First-principles data

When neutral H in an interstitial position in Pt$_{5}$S$_{5}$Se$_{3}$Te$_{2}$ [P3m1, #156] (45-atom cell) is calculated with v2-sregTM, the near-Fermi-level density of states (DOS, window half-width ≈ 0.4 eV) is 0.223 states/eV per atom.
We ran r²SCAN+SOC on a (100) slab of Sr$_{8}$Ag [I4/mmm, #139] (13.7 Å film) (remark: doubtful: it includes the strain energy of another functional's geometry) and found that its specific surface energy is 0.34 J/m2.
We ran DFT (PBEsol) on Ti$_{3}$Pd$_{3}$GeSi$_{2}$ [Imm2, #44] and found that its median optical transition energy E$_{med}$ is 2.425 eV.
We ran r2SCAN meta-GGA on β-cristobalite SiO$_{2}$ [I-42d, #122] and found that its bulk elastic modulus is 24 GPa. When SiO2 (amorphous, fused silica) is measured, the bulk modulus is 38 GPa.
We ran OFR2 on a (100) slab of Ag$_{3}$In [Pmmn, #59] (7.1 Å film) (remark: doubtful: it includes the strain energy of another functional's geometry) and found that its specific surface energy is 0.86 J/m2.
We ran HISS on NbPd$_{2}$ [Fmmm, #69] and found that its atomic volume is 15.7 A^3/atom.
We ran DFT (PBEsol) on the (001) surface of TaV2N [C2/m] (5.6 Å film) and found that its near-Fermi-level density of states (DOS, window half-width ≈ 0.2 eV) is 0.970 states/eV per atom and its spin polarization ratio near the Fermi energy is -4.18 %.
We ran r2SCAN meta-GGA on a Lu-on-Ba substitution (8-fold site) in Ba$_{3}$In$_{2}$O$_{6}$ [I4/mmm, #139] (1 in 9) and found that its substitutional energy is -1.05 eV.
When a neutral vacancy on the W sublattice in ordered W$_{0.8}$Mo$_{0.2}$ [I4/m, #87] (25-atom cell) is calculated with r2SCAN meta-GGA, the average outward displacement of the defect's nearest neighbors is -0.016 Å and the largest displacement of a host atom is 0.025 Å.
When a Ga-on-Ge substitution (site 4 of 9) in ordered Ge$_{0.9}$Si$_{0.1}$ [Cm, #8] (1 in 45) is calculated with HSE06 hybrid DFT, the computed maximum gap around the Fermi energy is 0.784 eV and the computed HOMO-LUMO energy gap ΔE$_{HL}$ is 0.000 eV.
When Ca$_{2}$LaZn$_{2}$Ga$_{2}$ [R-3m, #166] is calculated with MACE-MPA-0 (machine-learned potential), the heat of formation is -0.42 eV/atom.
When a Ca-on-Y substitution in Mg$_{2}$YAu [F-43m, #216] (1 in 8) is calculated with r2SCAN meta-GGA, the a is 6.997 Å, the ⟨d$_{NN}$⟩ (dopant site, 8-fold coordination) is 3.058 Å and the atomic volume change ΔΩ/Ω$_{0}$ is 0.678 %.
We ran r2SCAN meta-GGA on a (100) slab of In$_{5}$GaAs$_{2}$Sb$_{4}$ [C2, #5] (20.1 Å film) and found that its EA is 4.43 eV.
We ran HSE06 hybrid DFT on a (110) slab of Ir$_{3}$Co$_{4}$Pt [P4mm, #99] (5.6 Å film) and found that its near-Fermi-level density of states (DOS, window half-width ≈ 0.2 eV) is 0.458 states/eV per atom, its spin polarization ratio near the Fermi energy is -31.66 % and its maximum atom-resolved spin moment is 2.443 Bohr magnetons.
We ran DFT (PBEsol) on a Cd-on-Au substitution (next to 3 Au) in La$_{2}$Au$_{3}$Cu [Pmm2, #25] (1 in 12) and found that its near-Fermi-level density of states (DOS, window half-width ≈ 0.4 eV) is 0.698 states/eV per atom.
We ran OFR2 on an Au-on-As substitution in Cu$_{3}$AsS$_{4}$ [P-43m, #215] (1 in 4) and found that its near-Fermi-level density of states (DOS, window half-width ≈ 0.4 eV) is 0.529 states/eV per atom.